First-principles data

Task: estimate the DFT (PBEsol) result for the (11-20) surface of In2CS [P3m1] (5.7 Å thick).
Answer: mean nearest-neighbour distance 2.237 Å, distance between the top and bottom atomic planes of the slab 4.084 Å and shortest interatomic distance 2.101 Å